First-principles data

- monoclinic ZrO2, substitutional Mn impurity at the Zr site, charge -1, spin 2, about C1 symmetry, nucleus: O with 1 Mn at 1.93 Å and 2 Zr at 2.06 Å, 1.93 Å from the atom with the most spin: DD-PBE0 on HSE06 geometries ¹⁷O Fermi contact term -0.42 MHz, ¹⁷O anisotropic hfi parameter (A∥ − a)/2 2.05 MHz, nuclear quadrupole coupling constant of ¹⁷O -2.86 MHz, atomic spin population (Voronoi partitioning) -0.011 electrons
- monoclinic HfO2 (P21/c), Lu on Hf's site next to Y on Hf's site, charge -1, spin 1/2, about C1 symmetry, nucleus: O with 1 Hf at 2.10 Å, 1 Lu at 2.24 Å and 1 Y at 2.34 Å, with the most spin: PBEsol on HSE06 geometries (remark: this charge is never the stable one) ¹⁷O Fermi contact term -18.9 MHz, ¹⁷O anisotropic hfi parameter (A∥ − a)/2 -76.3 MHz, nuclear quadrupole coupling constant of ¹⁷O -8.94 MHz, atomic spin population (Voronoi partitioning) 0.524 electrons
- alpha-Al2O3 (R-3c), substitutional C impurity at the Al site paired with a substitutional Zn impurity at the Al site, charge +2, spin 1, about C1 symmetry, nucleus: O with 3 Al at 1.79 to 1.88 Å, 2.51 Å from the atom with the most spin: DD-PBE0 on HSE06 geometries ¹⁷O Fermi contact term -8.42 MHz, ¹⁷O anisotropic hfi parameter (A∥ − a)/2 -4.39 MHz, nuclear quadrupole coupling constant of ¹⁷O 3.80 MHz, atomic spin population (Voronoi partitioning) 0.054 electrons
- α-quartz SiO2 (P3221), substitutional Hg impurity at the Si site, charge -1, spin 1/2, about C2 symmetry, nucleus: O with 2 Si at 1.60 to 1.63 Å, 4.66 Å from the atom with the most spin, mean of 2 alike: PBEsol on HSE06 geometries ¹⁷O Fermi contact term -8.23 MHz, ¹⁷O anisotropic hfi parameter (A∥ − a)/2 -2.36 MHz, nuclear quadrupole coupling constant of ¹⁷O -4.99 MHz, atomic spin population (Voronoi partitioning) 0.015 electrons
- HfZrO4 (Pc), La on Hf's site next to La on Zr's site, polar orthorhombic phase, Hf and Zr in alternate (001) planes, charge -1, spin 1/2, about C1 symmetry, nucleus: O with 1 Hf at 1.99 Å, 1 Zr at 2.15 Å, 1 O at 2.26 Å and 1 La at 2.57 Å, 2.26 Å from the atom with the most spin: DD-PBE0 on HSE06 geometries (remark: this charge is never the stable one; the defect's images may have set the spin's place) ¹⁷O Fermi contact term -43.4 MHz, ¹⁷O anisotropic hfi parameter (A∥ − a)/2 -64.8 MHz, nuclear quadrupole coupling constant of ¹⁷O -6.78 MHz, atomic spin population (Voronoi partitioning) 0.404 electrons
- rock-salt MgO, substitutional Ga impurity at the Mg site paired with a missing Mg atom, charge +2, spin 3/2, about C2v symmetry, nucleus: O with 6 Mg at 2.07 to 2.16 Å, 2.93 Å from the atom with the most spin, mean of 4 alike: PBEsol on HSE06 geometries ¹⁷O Fermi contact term -0.48 MHz, ¹⁷O anisotropic hfi parameter (A∥ − a)/2 -2.27 MHz, nuclear quadrupole coupling constant of ¹⁷O -0.76 MHz, atomic spin population (Voronoi partitioning) 0.045 electrons
- β-Ga2O3 (C2/m), substitutional Pd impurity at the Ga site, charge 0, spin 1/2, on the Ga site with 6 O at a mean 2.00 Å, about C1 symmetry, nucleus: O with 3 Ga at 1.88 to 2.10 Å and 1 Pd at 2.06 Å, 2.06 Å from the atom with the most spin: r²SCAN on HSE06 geometries (remark: in a test radical the isotropic part was over 25% off the all-electron value) ¹⁷O Fermi contact term -22.1 MHz, ¹⁷O anisotropic hfi parameter (A∥ − a)/2 -4.59 MHz
- A-type La2O3, substitutional Ge impurity at the La site paired with a substitutional Ge impurity at the La site, charge +1, spin 1/2, about C1 symmetry, nucleus: O with 1 Ge at 1.80 Å and 3 La at 2.52 to 2.72 Å, 1.8 Å from the atom with the most spin, mean of 2 alike: HSE06 (remark: this charge is never the stable one) ¹⁷O Fermi contact term -40.6 MHz, ¹⁷O anisotropic hfi parameter (A∥ − a)/2 -16.6 MHz, nuclear quadrupole coupling constant of ¹⁷O -5.20 MHz, asymmetry parameter η 0.17, atomic spin population (Voronoi partitioning) 0.096 electrons, local s-channel spin population (PAW-sphere projection) 0.005 electrons